compound & method & remark & ΔE_ads from the free atom (negative = exothermic) [eV] \\
\hline
single Mg adatom on the Ru(0001) surface & r2SCAN+rVV10 & this method missed its lab check on metal adatoms & -2.703 \\
isolated Cu adatom on H-terminated Ge(100)-(2×1) (one H per dimer atom) & PBEsol & the same calculation in r2SCAN+rVV10 missed its lab check on metal adatoms; a lower site may have been missed; the adatom is metastable, as it's lower once it enters or rearranges the surface & -2.031 \\
a single Mo adatom on Rh(100) & r2SCAN+rVV10 & this method missed its lab check on metal adatoms; the program warned about an electronic state & -5.425 \\
Mo monomer on the bare WC(0001) surface with W termination & rev-vdW-DF2 & the same calculation in r2SCAN+rVV10 missed its lab check on metal adatoms & -5.403 \\
a single N adatom on bare TiN(100) & rev-vdW-DF2 & not checked against measurements & -4.150 \\
single Sb adatom on the Mo(110) surface & RPBE & not checked against measurements & -4.126 \\
a single Ge adatom on Ir(111) & PBEsol & not checked against measurements & -5.442 \\
a single Si adatom on W(110) & RPBE & not checked against measurements & -5.328 \\
a single Mo adatom on Cu(100) with a quarter monolayer of Cl & r2SCAN+rVV10 & this method missed its lab check on metal adatoms; the added element's arrangement is assumed & -3.827 \\
Mo_1 on monolayer WSe2 & r2SCAN+rVV10 & this method missed its lab check on metal adatoms & -0.725 \\
single Mo adatom on Co(0001) with 0.25 ML Si substituted into the top layer & RPBE & the same calculation in r2SCAN+rVV10 missed its lab check on metal adatoms; the added element's arrangement is assumed & -3.217 \\
a single Rh adatom on diamond(111), with one H on each top C atom & HSE06+D3(BJ)//r2SCAN+rVV10 & the same calculation in r2SCAN+rVV10 missed its lab check on metal adatoms; it has partly or wholly broken a bond of the surface & -1.192 \\